YCu₄Ga (#65), point defect Zn_{Ga}, 1 of 6 replaced / PET-OMat-S (machine-learned potential) / substitution energy 0.36 eV